At the r2SCAN level, Hg3O(AsO4) (space group P21/c, No. 14) shows a volume per atom of 15.9 Å³ per atom.

According to r2SCAN+rVV10, Na2CuSbS4 (space group I-42m, No. 121) has a total magnetic moment per atom of 0.00 Bohr magnetons per atom.

At the r2SCAN+rVV10 level, Pd8BiS (space group I4/mmm) shows a D_calc of 11.15 g/cm³, a decomposition energy (negative if stable) of 78 meV/atom, a cohesive energy of the solid of 4.27 eV atom⁻¹ and a total DOS at the Fermi energy of 0.65 per eV per atom.

At the r2SCAN+rVV10 level, Se7S2 (space group C2, No. 5) shows an incompressibility of 20 GPa.